Calculated properties

## 21R-carborundum
GGA-PBEsol results
ΔHf: -0.27 eV per atom
measured: SiC (3C, F-43m): formation enthalpy = -62.7 kJ/mol (298 K)

## Hf2Zr2NbN5 (space group I4/mmm)
PW91 results
DOS within ~0.2 eV of EF: 0.313 states/eV per atom